DFT results

| compound | symmetry | theory | magnitude of e²qQ/h at the Co site [MHz] | highest ν_NQR(Co) [MHz] | V_zz at the Ga nucleus [×10²¹ V/m²] | EFG asymmetry parameter η at the Ga site | magnitude of e²qQ/h at the Ga site [MHz] | highest ν_NQR(Ga) [MHz] |
|---|---|---|---|---|---|---|---|---|
| Ca2CoGa3 | P63/mmc | DFT (r2SCAN) | 7.27 | 1.45 | -8.65 | 0.12 | 35.8 | 17.9 |